Calculated properties

Task: estimate the PBEsol result for O<sub>i</sub> migration in W (Im-3m, cubic) (path: the lowest for long-range travel).
Answer: migration energy 0.19 eV

Task: estimate the PBEsol result for Cl<sub>i</sub> migration in anatase (O<sub>2</sub>Ti) (path: the lowest for long-range travel within one plane, charge +1) (remark: not checked against measurements).
Answer: migration energy 0.96 eV

Q: What does PBEsol on r2SCAN geometries give for vacancy-assisted Cu migration in CoSi<sub>2</sub> (Fm-3m, cubic) (on Si's site, paired with a vacancy of Si) (remark: not checked against measurements; a structure wasn't relaxed in its final electronic state; activation energies built on it missed their lab check)?
A: The E<sub>m</sub> (3D) is 1.37 eV and the E<sub>saddle</sub>,max (solute hops) − E<sub>min</sub> (solute–vacancy pair) is 1.37 eV.

Task: estimate the PBEsol result for diffusion of the Al self-interstitial along the Σ5 (310)[001] symmetric tilt grain boundary in CsCl-type RhAl (remark: not checked against measurements; may depend on the cell's width).
Answer: energy barrier to migration along [1-30] 3.26 eV, lowest-direction migration energy relative to bulk 1.09 eV and migration barrier in the easiest direction minus the bulk's, plus the segregation energy -6.27 eV

Task: estimate the r2SCAN result for diffusion of the Si vacancy along the coincidence interface of Si-terminated CoSi2(111) with Ru(0001) (matched at 7:13 surface cells, rotated by 5.2°, Ru strained by 2% and 2%) (remark: this method missed its lab check; an idealized interface).
Answer: energy barrier to migration along [-101] 1.51 eV, energy barrier to migration along [1-21] 1.51 eV, lowest-direction migration energy relative to bulk -0.40 eV and migration barrier in the easiest direction minus the bulk's, plus the segregation energy -1.01 eV

Task: estimate the r2SCAN result for diffusion of Si-site N via Si vacancies in diamond cubic Si (Fd-3m, cubic) (path: the lowest for long-range travel, charge -1).
Answer: migration energy 2.82 eV

Task: estimate the r2SCAN result for vacancy-assisted W migration in AlCTa<sub>2</sub> (P6<sub>3</sub>/mmc, hexagonal) (on Al's site, paired with a vacancy of Al) (remark: not checked against measurements; activation energies built on it missed their lab check).
Answer: migration barrier within the (001) plane 1.50 eV and E<sub>saddle</sub>,max (solute hops) − E<sub>min</sub> (solute–vacancy pair) 1.50 eV

Task: estimate the RPBE result for diffusion of the Al vacancy along the Σ5 (310)[001] symmetric tilt grain boundary in CsCl-type NiAl (remark: not checked against measurements).
Answer: energy barrier to migration along [001] 1.02 eV, energy barrier to migration along [1-30] 2.38 eV, lowest-direction migration energy relative to bulk -0.63 eV and migration barrier in the easiest direction minus the bulk's, plus the segregation energy -1.36 eV

Task: estimate the PBEsol result for the Al vacancy on Al-terminated D022 Al3Ti(001) (ideal cut, lowest-energy termination) (remark: the same calculation in r2SCAN missed its lab check on pure metals' adatoms).
Answer: migration energy 0.24 eV and sum of formation and migration energies for diffusion, stoichiometric composition at 300 °C 0.96 eV

Q: What does PBEsol give for Co<sub>i</sub> migration in ordered Hf<sub>0.5</sub>Zr<sub>0.5</sub>O<sub>2</sub> (Pc, monoclinic) (an ordered alloy, path: the lowest for long-range travel along one line, charge +3) (remark: a change of spin could lower the barrier; not checked against measurements)?
A: The migration energy is 3.10 eV.

Task: estimate the r2SCAN result for the Zr adatom on the Al/Zr-terminated (001) surface of CrB-type ZrAl (ideal cut) (remark: this method missed its lab check on pure metals' adatoms; its lowest form is Zr on Al's site plus Al adatom; a lower path may exist; may include the magnetism of the slab's underside; uses lower magnetic states in which it wasn't relaxed; this ideal face wouldn't be stable in equilibrium).
Answer: migration barrier across [100] 2.29 eV, E<sub>m</sub> across [100] (from the lowest metastable state on the path) 1.75 eV and E‡ for migration at right angles to [100], relative to the unreconstructed defect configuration 1.29 eV

Task: estimate the r2SCAN result for Pd<sub>i</sub> migration in w-AlN (path: the lowest for long-range travel within one plane, charge 0) (remark: not checked against measurements).
Answer: migration energy 1.12 eV, ΔV<sub>m</sub> (> 0 if the migration barrier rises under compression) 3.2 Å^3, strain derivative of the migration barrier for biaxial strain in the (001) plane (tensile positive) -15 meV/%, smallest signed change in migration barrier per unit tensile strain over all orientations, uniaxial stress along [100] -13 meV/% and highest change in migration barrier per unit tensile strain over all orientations, uniaxial stress along [100] -2 meV/%

Task: estimate the RPBE result for the Y adatom on Al/Y-terminated C15 Al2Y(111) (ideal cut, lowest-energy termination) (remark: the same calculation in r2SCAN missed its lab check on pure metals' adatoms; uses lower magnetic states in which it wasn't relaxed; this ideal face wouldn't be stable in equilibrium).
Answer: migration energy 0.27 eV and sum of formation and migration energies for diffusion, stoichiometric composition at 300 °C 1.83 eV

Q: What does RPBE give for the Si adatom on Ru/Si-terminated Pnma Ru2Si(010) (ideal cut) (remark: the same calculation in r2SCAN missed its lab check on pure metals' adatoms; this ideal face wouldn't be stable in equilibrium)?
A: The migration energy barrier in the [100] direction is 0.53 eV and the migration barrier across [100] is 1.43 eV.

Task: estimate the optB86b-vdW on r2SCAN geometries result for vacancy-assisted Cu migration in CMo<sub>2</sub> (Pbcn, orthorhombic) (on Mo's site, paired with a vacancy of Mo, axes a < c < b) (remark: not checked against measurements; activation energies built on it missed their lab check).
Answer: activation energy for migration in the [001] direction 2.79 eV, in-plane (010) migration barrier, upper bound 2.83 eV, upper bound on the barrier to 3D long-range migration, E<sub>m</sub> 2.90 eV and E<sub>saddle</sub>,max (solute hops) − E<sub>min</sub> (solute–vacancy pair) 1.02 eV

Task: estimate the RPBE result for a single Li vacancy on Al<sub>3</sub>Li(110) (L12 structure, Al/Li termination) (top atoms shifted to the lowest form found in the cut's own cell) (remark: the same calculation in r2SCAN missed its lab check on pure metals' adatoms; this form of the face wouldn't be stable in equilibrium).
Answer: migration energy barrier in the [001] direction 0.38 eV and total activation energy of diffusion (E<sub>form</sub> + E<sub>mig</sub>) in the [001] direction, stoichiometric crystal at 300 °C 0.84 eV

Q: What does r2SCAN give for diffusion of the Si self-interstitial along the coincidence interface of tetragonal WSi2(110) with N-terminated TiN(111) (matched at 4:9 surface cells, rotated by 0.2°, TiN strained by 1.2% and 0.4%) (remark: this method missed its lab check; an idealized interface)?
A: The energy barrier to migration along [-111] is 1.24 eV, the in-plane migration barrier perpendicular to [-111] is 1.24 eV, the lowest-direction migration energy relative to bulk is 0.80 eV and the migration barrier in the easiest direction minus the bulk's, plus the segregation energy is -5.74 eV.

Task: estimate the optB86b-vdW on r2SCAN geometries result for vacancy-assisted Al migration in HfN (Fm-3m, cubic) (on N's site, paired with a vacancy of N) (remark: not checked against measurements; activation energies built on it missed their lab check).
Answer: E<sub>m</sub> (3D) 2.82 eV and E<sub>saddle</sub>,max (solute hops) − E<sub>min</sub> (solute–vacancy pair) 2.82 eV

Q: What does r2SCAN give for vacancy-assisted Pt migration in Si<sub>2</sub>Ta (P6<sub>2</sub>22, hexagonal) (on Ta's site, paired with a vacancy of Ta) (remark: not checked against measurements; an upper bound; activation energies built on it missed their lab check)?
A: The activation energy for migration in the [001] direction is 5.80 eV, the upper bound on the barrier to 3D long-range migration, E<sub>m</sub> is 6.18 eV and the E<sub>saddle</sub>,max (solute hops) − E<sub>min</sub> (solute–vacancy pair) is 1.91 eV.

Q: What does HSE06 give for P migration by the interstitial mechanism in diamond-cubic Ge (Fd-3m) (path: the lowest for long-range travel, charge +1)?
A: The migration energy is 0.39 eV.

Task: estimate the RPBE result for diffusion of Cu-site Mg via Cu vacancies in Cu (Fm-3m, cubic) (path: the lowest for long-range travel).
Answer: migration energy 0.69 eV

Task: estimate the PBEsol on r2SCAN geometries result for Ag<sub>i</sub> migration in Si<sub>3</sub>Ti<sub>5</sub> (P6<sub>3</sub>/mcm, hexagonal) (remark: not checked against measurements).
Answer: activation energy for migration in the [001] direction 0.29 eV, E<sub>m</sub> (3D) 3.32 eV, formation energy of the highest transition state for Ag migration, referenced to bulk Ag 2.55 eV, true interstitial energy above the ground-state configuration on a host lattice site 0.20 eV and direct interstitial hopping barrier (no intermediate substitutional configuration) 0.09 eV

Q: What does PBEsol give for diffusion of In-site Fe via In vacancies in cubic In<sub>2</sub>O<sub>3</sub> (path: the lowest for long-range travel, charge -3) (remark: not checked against measurements)?
A: The migration energy is 1.86 eV.

Q: What does PBEsol give for the Ca vacancy defect on the CrB-type CaSi(001) surface terminated by both Ca and Si atoms (ideal cut) (remark: the same calculation in r2SCAN missed its lab check on pure metals' adatoms; its lowest form is Si vacancy plus Si on Ca's site; this ideal face wouldn't be stable in equilibrium)?
A: The migration energy barrier in the [100] direction is 1.68 eV and the hopping barrier along [100] measured from the deepest metastable state on the hop path is 0.83 eV.